According to DFT (PBEsol), Li4TaBiNb2O12 in R3, rhombohedral (+1.5% [0001] uniaxial strain) has an average Poisson strain of -0.417 %.
According to PBE+D3(BJ), Ga2SeS in P3m1 (+2% uniaxial strain along [11-20]) has an average Poisson strain of -0.501 %.
According to DFT-LDA, strontium magnesium tungstate in I4/m, tetragonal (+1% [001] uniaxial strain) has an average Poisson strain of -0.299 %.
At the DFT (PBEsol) level, trigonal tellurium (+1.5% [1-100] uniaxial strain) shows an average Poisson strain of -0.389 %.